Calculated properties

silicon monotelluride [Cmc21, No. 36] by DFT-HSE06 => calculated band gap 1.0 eV; vs observed: SiTe (amorphous): optical gap = 1.24 eV (mobility edge to mobility edge transition, pump-probe reflectivity)